{"formula": "Cd3 Cu2 Rb10 Sb2 Sn3", "sg": "Cmcm", "xc": "r2SCAN", "density [g/cm³]": 4.04, "ΔE vs. competing phases [meV/atom]": 55, "energy of cohesion [eV atom⁻¹]": 1.97}
{"formula": "As2 Mo5 Si1", "sg": "I4/mcm", "xc": "r2SCAN", "density [g/cm³]": 9.26, "energy of cohesion [eV atom⁻¹]": 4.98, "N(EF) [per eV per atom]": 0.987}
{"formula": "YSiS", "sg": "P31m", "xc": "r2SCAN", "density [g/cm³]": 3.69, "ΔE vs. competing phases [meV/atom]": 73, "energy of cohesion [eV atom⁻¹]": 5.40, "N(EF) [per eV per atom]": 0.23}
{"formula": "Ir1 Mo1 Pt1", "sg": "Imm2", "xc": "r2SCAN", "density [g/cm³]": 17.99, "energy of cohesion [eV atom⁻¹]": 6.45, "N(EF) [per eV per atom]": 0.606}
{"formula": "Bi1 P1 Sn4 Te4", "sg": "R3m", "xc": "r2SCAN", "density [g/cm³]": 6.61, "energy of cohesion [eV atom⁻¹]": 2.95, "N(EF) [per eV per atom]": 0.02}
{"formula": "cubic dizirconium carbide", "xc": "r2SCAN", "density [g/cm³]": 6.16, "ΔE vs. competing phases [meV/atom]": -4, "energy of cohesion [eV atom⁻¹]": 7.06, "N(EF) [per eV per atom]": 0.29}
{"formula": "L12 Pt3Ga", "sg": "Pm-3m", "xc": "r2SCAN", "density [g/cm³]": 18.23, "ΔE vs. competing phases [meV/atom]": 21, "energy of cohesion [eV atom⁻¹]": 5.43, "N(EF) [per eV per atom]": 0.68}
{"formula": "Bi1 In1 Na1 Sb3", "sg": "Pnma", "xc": "r2SCAN", "density [g/cm³]": 5.81, "ΔE vs. competing phases [meV/atom]": 15, "energy of cohesion [eV atom⁻¹]": 2.46}
{"formula": "Cd1 Te3", "sg": "I4/mcm", "xc": "r2SCAN+rVV10", "density [g/cm³]": 6.58, "energy of cohesion [eV atom⁻¹]": 2.39, "N(EF) [per eV per atom]": 0.34}
{"formula": "Bi3 Sb6 Te1", "sg": "R3m", "xc": "r2SCAN+rVV10", "density [g/cm³]": 7.72, "ΔE vs. competing phases [meV/atom]": 93, "energy of cohesion [eV atom⁻¹]": 2.65, "N(EF) [per eV per atom]": 0.52}
{"formula": "B2 K1 Li11 O16 P6", "sg": "Imm2", "xc": "r2SCAN+rVV10", "density [g/cm³]": 2.26, "ΔE vs. competing phases [meV/atom]": 110, "energy of cohesion [eV atom⁻¹]": 4.98}
{"formula": "As2 Ge1 I2 Zn2", "sg": "P-4m2", "xc": "r2SCAN+rVV10", "density [g/cm³]": 5.17, "ΔE vs. competing phases [meV/atom]": 24, "energy of cohesion [eV atom⁻¹]": 2.74}
{"formula": "Ni11 O13 Zn2", "sg": "Immm", "xc": "r2SCAN+U", "density [g/cm³]": 6.81, "ΔE vs. competing phases [meV/atom]": 18}
{"formula": "Al6 Co1 Si2", "sg": "P-62m", "xc": "r2SCAN", "density [g/cm³]": 3.38, "ΔE vs. competing phases [meV/atom]": 73, "energy of cohesion [eV atom⁻¹]": 4.06, "N(EF) [per eV per atom]": 0.18}
{"formula": "ordered Hf0.5Ti0.5O2", "sg": "I-4m2", "xc": "r2SCAN", "density [g/cm³]": 6.32, "ΔE vs. competing phases [meV/atom]": 46, "energy of cohesion [eV atom⁻¹]": 7.25, "measured": "Hf0.5Ti0.5O2 (Pbcn): density = 7.21 g/cm³"}
{"formula": "Ge1 Ru4 Sn1 Zr2", "sg": "P4/mmm", "xc": "r2SCAN+rVV10", "density [g/cm³]": 10.21, "ΔE vs. competing phases [meV/atom]": 14, "energy of cohesion [eV atom⁻¹]": 6.45}
{"formula": "2H-barium nickel trioxide", "xc": "r2SCAN+U", "density [g/cm³]": 6.13}
{"formula": "As4 Cs4 Li2 Ni1 W1", "sg": "I222", "xc": "r2SCAN+rVV10", "density [g/cm³]": 5.51, "ΔE vs. competing phases [meV/atom]": 54, "energy of cohesion [eV atom⁻¹]": 3.20}
{"formula": "ScRhGe", "sg": "Pnma", "xc": "r2SCAN", "density [g/cm³]": 7.34, "ΔE vs. competing phases [meV/atom]": -61, "energy of cohesion [eV atom⁻¹]": 5.50, "N(EF) [per eV per atom]": 0.34}
{"formula": "Hf2 Te3", "sg": "R3m", "xc": "r2SCAN+rVV10", "density [g/cm³]": 8.42, "ΔE vs. competing phases [meV/atom]": 86, "energy of cohesion [eV atom⁻¹]": 5.01, "N(EF) [per eV per atom]": 0.19}
{"formula": "As2 F7 Hf1 Pr3", "sg": "R3m", "xc": "r2SCAN", "density [g/cm³]": 7.02, "ΔE vs. competing phases [meV/atom]": 29}
{"formula": "S6 Ta2 Zr1", "sg": "C2/m", "xc": "r2SCAN+rVV10", "density [g/cm³]": 5.84, "ΔE vs. competing phases [meV/atom]": 41, "energy of cohesion [eV atom⁻¹]": 5.93, "N(EF) [per eV per atom]": 0.46}
{"formula": "K2NiO2", "sg": "I4/mmm", "xc": "r2SCAN+U", "density [g/cm³]": 2.85, "ΔE vs. competing phases [meV/atom]": -27}
{"formula": "LaBCO", "sg": "Pmmm", "xc": "r2SCAN", "density [g/cm³]": 6.64, "ΔE vs. competing phases [meV/atom]": 5, "energy of cohesion [eV atom⁻¹]": 5.07, "N(EF) [per eV per atom]": 0.23}